Calculated properties

DFT-PBE predicts that a neutral Se antisite on the Te site (site 3 of 3) in a sheet of Hf<sub>3</sub>SSe<sub>2</sub>Te<sub>3</sub> (27-atom supercell, elemental reference states) has a defect formation energy of -0.8 eV.